compound  case  theory  remark  result
amorphous ternary oxide containing gallium and zinc in a mole ratio of 2 to 1  Zn atom (bonded to 4 O; 3.58 Å from the defect) at an O vacancy (charge +2; the missing O was bonded to 3 Ga; nearest metals Ga at 2.5 Å, Ga at 3.3 Å, Zn at 3.3 Å, Zn at 3.4 Å and Ga at 3.5 Å)  LAK on r2SCAN geometries  such values missed their lab check; a learned potential made the glass; includes a lasting rearrangement of the glass  QCC C_Q for Zn-67 -22.0 MHz
amorphous In-Ga-Zn-O (In:Ga:Zn = 2:1:3)  Zn atom (bonded to 4 O at 1.92 to 2.10 Å), no defects, quench #3  r2SCAN meta-GGA  such values missed their lab check; a learned potential made the glass  QCC C_Q for Zn-67 -24.6 MHz; quadrupole asymmetry parameter η 0.39
amorphous ternary oxide containing indium and zinc in a mole ratio of 1 to 1  Zn atom (bonded to 4 O at 1.90 to 2.03 Å) (the lower in coupling of 2 such), no defects, quench #5  r2SCAN meta-GGA  such values missed their lab check; a learned potential made the glass  QCC C_Q for Zn-67 18.2 MHz; quadrupole asymmetry parameter η 0.86
amorphous ternary oxide containing gallium and zinc in a mole ratio of 5 to 1  Zn atom (bonded to 5 O; 3.95 Å from the defect) at interstitial H (charge +1; as a hydroxyl; nearest metals Ga at 2.3 Å, Ga at 2.4 Å, Ga at 2.7 Å, Ga at 2.9 Å and Ga at 3.0 Å)  LAK on r2SCAN geometries  such values missed their lab check; a learned potential made the glass  QCC C_Q for Zn-67 15.9 MHz
amorphous Ga-Zn oxide (Ga:Zn = 1:2)  Zn atom (bonded to 4 O; 3.10 Å from the defect) at an O vacancy holding two H (charge 0; as two H on metals; the missing O was bonded to 1 Ga and 3 Zn; nearest metals Ga at 1.8 Å, Zn at 2.1 Å, Zn at 2.2 Å, Zn at 3.1 Å and Zn at 3.2 Å)  r2SCAN meta-GGA  such values missed their lab check; a learned potential made the glass; includes a lasting rearrangement of the glass  QCC C_Q for Zn-67 -32.9 MHz; quadrupole asymmetry parameter η 0.59
amorphous ternary oxide containing indium and zinc in a mole ratio of 1 to 5  Zn atom (neighbours O at 1.96, 1.96, 2.02 and 2.04 Å; nearest metal Zn at 3.10 Å; 2.66 Å from the defect) at interstitial H (charge +1; as a hydroxyl; nearest metals Zn at 2.4 Å, Zn at 2.4 Å, Zn at 2.5 Å, Zn at 2.6 Å and Zn at 2.7 Å)  LAK on r2SCAN geometries  such values missed their lab check; a learned potential made the glass; includes a lasting rearrangement of the glass  QCC C_Q for Zn-67 -14.8 MHz; quadrupole asymmetry parameter η 0.78
amorphous ternary oxide containing gallium and zinc in a mole ratio of 1 to 1  Zn atom (bonded to 4 O at 1.87 to 1.98 Å), no defects, quench #5  r2SCAN meta-GGA  such values missed their lab check; a learned potential made the glass  QCC C_Q for Zn-67 26.8 MHz; quadrupole asymmetry parameter η 0.69
amorphous In-Ga-Zn-O (In:Ga:Zn = 5:1:6)  Zn atom (bonded to 4 O at 1.94 to 1.99 Å) (the higher in coupling of 2 such), no defects, quench #7  r2SCAN meta-GGA  such values missed their lab check; a learned potential made the glass  QCC C_Q for Zn-67 20.5 MHz; quadrupole asymmetry parameter η 0.43
amorphous In-Ga-Zn-O (In:Ga:Zn = 1:2:1)  Zn atom (bonded to 4 O; to 5 O without the defect; 2.51 Å from the defect) at an O vacancy with one H 3.9 Å away (charge -1; as H on metal; the missing O was bonded to 1 In, 2 Ga and 1 Zn; the metals nearest to the vacant site are Ga at 1.8 Å, In at 2.0 Å, In at 2.2 Å, Zn at 2.5 Å and In at 3.2 Å)  r2SCAN meta-GGA  such values missed their lab check; a learned potential made the glass; the structure isn't a minimum in HSE06; metals trap two of the electrons, and in HSE06 such forms are almost never as stable as charge +1  QCC C_Q for Zn-67 20.8 MHz; quadrupole asymmetry parameter η 0.46
amorphous In-Ga-Zn-O (In:Ga:Zn = 1:3:6)  Zn atom (bonded to 4 O; 2.37 Å from the defect) at interstitial H (charge +1; as a hydroxyl; nearest metals Zn at 2.3 Å, Zn at 2.4 Å, Ga at 2.5 Å, Zn at 2.6 Å and Ga at 2.7 Å)  LAK on r2SCAN geometries  such values missed their lab check; a learned potential made the glass  QCC C_Q for Zn-67 -17.2 MHz
amorphous ternary oxide containing gallium and zinc in a mole ratio of 1 to 5  Zn atom (bonded to 4 O; 3.48 Å from the defect) (the higher in coupling of 2 such) at an O vacancy with one H 2.8 Å away (charge -1; as H on metal; the missing O was bonded to 1 Ga and 2 Zn; the metals nearest to the vacant site are Zn at 1.5 Å, Ga at 1.6 Å, Zn at 1.9 Å, Zn at 3.2 Å and Zn at 3.5 Å)  r2SCAN meta-GGA  such values missed their lab check; a learned potential made the glass; metals trap two of the electrons, and in HSE06 such forms are almost never as stable as charge +1  QCC C_Q for Zn-67 20.6 MHz; quadrupole asymmetry parameter η 0.64
amorphous ternary oxide containing indium and zinc in a mole ratio of 2 to 1  Zn atom (bonded to 4 O; 2.43 Å from the defect) at interstitial H (charge +1; as a hydroxyl; nearest metals Zn at 2.4 Å, In at 2.6 Å, In at 2.7 Å, In at 2.7 Å and Zn at 3.0 Å)  r2SCAN meta-GGA  such values missed their lab check; a learned potential made the glass; includes a lasting rearrangement of the glass  QCC C_Q for Zn-67 -14.5 MHz; quadrupole asymmetry parameter η 0.66